Computed values

When orthorhombic intermetallic Th$_3$Rh$_3$Al$_2$Ga [Amm2, #38] is calculated with r2SCAN+rVV10 (remark: doubtful: it includes the strain energy of another functional's geometry), the formation energy referenced to the P$\bar{6}$2m phases of ThRhAl and ThRhGa is -3.115 meV atom⁻¹.